At the SevenNet-l3i5 (machine-learned potential) level, CaAgGe (space group P$\bar{6}$2m, No. 189) ((0001)-plane biaxial strain: +1%) shows an elastic strain energy of 0.789 meV atom⁻¹ and an average in-plane normal stress (+ tensile, − compressive) of 0.561 GPa.

According to PBEsol, RhPtO$_{4}$ (space group Cmmm, No. 65) (+1.5% [010] uniaxial strain, lateral dimensions fixed) has an elastic strain energy of 2.789 meV atom⁻¹ and a uniaxial normal stress (compression negative) of 6.132 GPa.

According to rSCAN, SnSiGe$_{2}$ (space group P$\bar{4}$m2, No. 115) (uniaxial [100] strain of -1%) has an elastic strain energy of 0.956 meV atom⁻¹ and a uniaxial normal stress (compression negative) of -1.242 GPa.

At the PBEsol level, Fe4GeSi3 (space group R3) (+2% biaxial strain in the (0001) plane, other dimensions held) shows an elastic strain energy of 13.96 meV atom⁻¹ and an average in-plane normal stress (+ tensile, − compressive) of 9.757 GPa.

According to SCAN, alpha-GeTe (space group R3m) (+2.4% uniaxial strain along [0001]) has an elastic strain energy of 1.956 meV atom⁻¹ and a uniaxial normal stress (compression negative) of 1.028 GPa.

At the PBE level, cubic perovskite KNbO$_{3}$ ((001)-plane biaxial strain: +0.75%) shows an elastic strain energy of 1.937 meV atom⁻¹ and an average in-plane normal stress (+ tensile, − compressive) of 3.091 GPa.

At the PET-OMat-S (machine-learned potential) level, Fe4Co2PtNi (space group Amm2) (-2.4% uniaxial strain along [100]) (remark: doubtful: it relaxed to a cell whose proportions differ from the given one's by over 8%) shows an elastic strain energy of -1.163 meV atom⁻¹ and a uniaxial normal stress (compression negative) of 0.555 GPa.

According to GFN1-xTB (tight binding), CoNiSi4 (space group P4/mmm) (-3% biaxial strain in the (001) plane) has an elastic strain energy of 7.537 meV atom⁻¹ and an average in-plane normal stress (+ tensile, − compressive) of -1.468 GPa.

According to PET-OMat-S (machine-learned potential), TiVO$_{4}$ (space group Pmn2$_{1}$, No. 31) (strained +6.75% in shear between [001] and [100]) has an elastic strain energy of 10.98 meV atom⁻¹ and a σ$_{shear}$ of 3.088 GPa.

According to SevenNet-0 (machine-learned potential), NaCdSb (space group Pnma, No. 62) ((100)-plane biaxial strain: +2.4%) has an elastic strain energy of 4.357 meV atom⁻¹ and an average in-plane normal stress (+ tensile, − compressive) of 1.056 GPa.

According to PET-OMAD-S (machine-learned potential), a sheet of TiSTe (+1% biaxial strain in its plane) has an elastic strain energy of 1.603 meV atom⁻¹ and a mean in-plane stress (σ$_{xx}$ + σ$_{yy}$)/2 (negative in compression) of 0.804 N/m.

At the MACE-MPA-0+D3(BJ) (machine-learned potential) level, K$_{2}$MnS$_{2}$ (space group Ibam, No. 72) (uniaxial [100] strain of +1.6%) shows an elastic strain energy of 0.417 meV atom⁻¹ and a uniaxial normal stress (compression negative) of 0.320 GPa.